Within DD-RSH-CAM, B on In's site in wurtzite InN (space group P63mc) (remark: an unsure finite-size correction; this method missed its lab check) is found to have a transition level above valence band (+4/+3) of 0.59 eV and a transition level below conduction band (+4/+3) of 0.09 eV. P on Se's site beside a vacancy of Se across the layer in free-standing monolayer 2H-WSe2 was studied in r2SCAN+rVV10+SOC (remark: such values missed their lab check), where its transition level above valence band (+1/0) equals -0.22 eV, its transition level below conduction band (+1/0) equals 1.63 eV, its transition level relative to the vacuum level (+1/0) equals -5.31 eV, its transition level above valence band (0/-1) equals 0.43 eV, its transition level below conduction band (0/-1) equals 0.98 eV and its transition level relative to the vacuum level (0/-1) equals -4.66 eV. Within HSE06, Ge on Cd's site in wurtzite CdS (space group P63mc) is found to have a transition level above valence band (+2/0) of 1.50 eV and a transition level below conduction band (+2/0) of 0.73 eV. Within DD-r2SCAN, a nitrogen self-interstitial in c-boron nitride (ground-state configuration in each charge state) (remark: not checked against measurements) is found to have a transition level above valence band (+1/0) of 2.30 eV, a pressure coefficient of the transition level's height above the valence band (+1/0) of 1 meV/GPa and a pressure coefficient of the transition level's depth below the conduction band (+1/0) of 3 meV/GPa.